Simulation summary

compound & case & method & remark & result \\
\hline
diamond (C) & substitutional Ir atom (Ir_C), charge 0, spin 1/2, about C3v symmetry, nucleus: C with 4 C at 1.52 to 1.55 Å, 4.01 Å from the atom with the most spin, mean of 3 alike & r2SCAN on HSE06 geometries & in a test radical the isotropic part was over 25% off the all-electron value & A_iso(¹³C) 18.0 MHz; ¹³C anisotropic hyperfine parameter b (A∥ = a + 2b) 1.49 MHz \\
4H-SiC & vanadium at the Si position, 4H polytype, charge -1, spin 1, on the quasi-cubic site of Si, about C3v symmetry, nucleus: C with 3 Si at 1.84 to 1.85 Å and 1 V at 2.03 Å, 2.03 Å from the atom with the most spin, mean of 3 alike & DD-PBE0 on HSE06 geometries & - & A_iso(¹³C) -11.9 MHz; ¹³C anisotropic hyperfine parameter b (A∥ = a + 2b) 0.39 MHz; local spin population from Voronoi analysis 0.003 electrons \\